When Ca3F2Sn in Cmcm, no. 63 ((001) in-plane biaxial strain of +1.6%, no out-of-plane cell relaxation) is calculated with DFT-HSE06, the theoretical minimum direct band gap is 1.500 eV.

We ran MS-PBEl on GeBi2Se4 in R-3m (at 1.5 GPa) and found that its theoretical electronic band gap is 0.39 eV.

We ran BEEF-vdW on SnGe3Si6 in Imm2 (+1.5% biaxial strain in the (100) plane) (remark: without LO-TO splitting) and found that its highest phonon wavenumber at q = 0 (without LO–TO splitting) is 457 cm^-1.

When Sn2Y2Cu2As3P in Cm is calculated with PET-MAD-S 1.6 (machine-learned potential), the frequency of the lowest Γ-point optical mode (negative values denote imaginary frequencies) is 62.26 cm^-1.

We ran HISS+SOC on R-niobium pentoxide and found that its theoretical electronic band gap is 4.28 eV. As measured, Nb2O5 (orthorhombic, Pbam) has a band gap of 3.5 eV.

When NbGa3 in I4/mmm (+1.6% uniaxial strain along [001]) is calculated with DFT-r2SCAN, the strain averaged over the two transverse directions is -0.226 %.

When BCu2GaSe4 in I-4, no. 82 is calculated with DFT (LDA), the B_0 is 92 GPa.

When Mg3Zn2Te5 in I-4m2 is calculated with DFT-HSE06, the theoretical electronic band gap is 2.63 eV.

When Ga3InPSb3 in P3m1, no. 156 is calculated with DFT-r2SCAN, the unit-cell edge length a is 4.279 Å, the lattice parameter c is 14.20 Å, the theoretical density is 5.310 g/cc and the average distance from each atom to its closest neighbor is 2.577 Å.

We ran DFT-r2SCAN on LiNbO3-type lithium tantalate and found that its frequency of the lowest Γ-point optical mode (negative values denote imaginary frequencies) is 144.8 cm^-1, its ε_∞ (isotropic average) is 4.628, its isotropically averaged refractive index n(λ → ∞) is 2.151 and its signed birefringence (n_ε − n_ω) is 0.009. In experiments on it, the electronic permittivity is 4.5 (single crystal, in the basal plane, 300 K, infrared reflectivity fit), the refractive index is 2.175 (single crystal, at 589 nm) and the size of the birefringence is 0.006 (single crystal, at 589 nm).

When LiNbRhTl in F-43m, no. 216 is calculated with MS-B86bl, the ΔH_f is -0.21 eV per atom.

We ran DFT-PBEsol on AlNbRu3Ti in Amm2, no. 38 and found that its B_0 is 240 GPa.